Computed values

Crystal & Functional & Remark & Result \\
\hline
Ge-doped ZnO glass (20 cation % Ge) & r²SCAN with HSE06's shift & a learned potential made the glass & n at 633 nm 1.956 \\
amorphous Si43Te57 oxide & r²SCAN+rVV10 & a learned potential made the glass & volumetric mass density 4.346 g/cm^3; E 52.6 GPa; average cation coordination number 4.08; bond length (mean) 1.822 Å; energy of formation -1.87 eV per atom \\
Si-doped In₂O₃ glass (7 cation % Si) & r²SCAN with HSE06's shift & a learned potential made the glass & n at 633 nm 2.099 \\
Hf-doped In₂O₃ glass (14 cation % Hf) & r²SCAN with HSE06's shift & a learned potential made the glass & n at 633 nm 2.128 \\
Zn-Si-Ga-O glass (cation ratio Zn:Si:Ga = 46:30:24) & DFT (r2SCAN) & a learned potential made the glass & static relative permittivity ε_r 9.05 \\
Al/La-doped HfO₂ glass (11 cation % Al and 6 cation % La) & DFT (r2SCAN) & a learned potential made the glass & static relative permittivity ε_r 19.0 \\
Hf-Ti-Al-Si-O glass (cation ratio Hf:Ti:Al:Si = 35:29:20:16) & r²SCAN with HSE06's shift & a learned potential made the glass & calculated E_Tauc 4.35 eV; n at 633 nm 1.997 \\
Si₀.₈₁₈N₀.₁₈₂:H glass (34 at.% H, mass density 2.168 g cm⁻³) & r²SCAN with HSE06's shift & a learned potential made the glass; this method failed a lab check: refractive index & n at 633 nm 3.130 \\